DFT results

1. P63/mmc LiNbO2(0001) on Cmcm Ta3N5(001): r2SCAN+rVV10 with HSE06 band edges VBO (film − the substrate) 1.15 eV, CBO (film − the substrate) 1.28 eV
2. cubic GaAs(110)/cubic GaP(110) heterostructure: r2SCAN+rVV10 VBO (film − the substrate) 0.52 eV
3. I-42d ZnSiAs2(100) on F-43m CuBr(100), fit 2: r2SCAN+rVV10 with dielectric-dependent hybrid r2SCAN band edges (remark: this method missed its lab check) VBO (film − the substrate) 0.33 eV, CBO (film − the substrate) -0.58 eV
4. Pbcm CaNb2O4(100) on P4/nmm BaZrN2(001): r2SCAN+rVV10 with HSE06 band edges VBO (film − the substrate) 0.88 eV, CBO (film − the substrate) 0.99 eV